{"formula": "La2YO3", "sg": "P-3m1", "xc": "r²SCAN", "bulk modulus B [GPa]": 135}